Calculated properties

Task: estimate the ωB97M-V//PBE0-D3(BJ) result for the gas-phase reaction Hf(OMe)3(OEt) → Hf(OH)(OMe)3 + C2H4 (remark: not checked against measurements).
Answer: reaction Gibbs energy, ΔrG, at T = 298 K and p = 1 bar 10 kJ/mol and reaction Gibbs energy, ΔrG, at T = 500 K and p = 1 bar -26 kJ/mol

Task: estimate the ωB97M-V//PBE0-D3(BJ) result for the gas-phase reaction SnH3Ph → SnH2 + C6H6 (remark: not checked against measurements).
Answer: reaction Gibbs energy, ΔrG, at T = 298 K and p = 1 bar 16 kJ/mol, reaction Gibbs energy, ΔrG, at T = 500 K and p = 1 bar -11 kJ/mol and reaction Gibbs energy, ΔrG, at T = 700 K and p = 1 bar -37 kJ/mol